At the PBEsol ΔSCF on r2SCAN+rVV10 geometries level, a Si atom (bonded to 3 H and Si) of intact adsorbed Si2H6 on bare cubic TaN(100), distorted (coverage 0.65 per nm²) (remark: not checked against measurements; the thin slab distorts; the surface is metastable, as it has a lower form; the slab is probably too thin, so it may be 0.4 eV off; at best metastable, as a reacted form is lower) shows an EB(Si 2p3/2) + Φ(adsorbate-free surface) − EB(Si 2p3/2, Si bonded to 3 H and Si in Si2H6 gas) of -2.52 eV.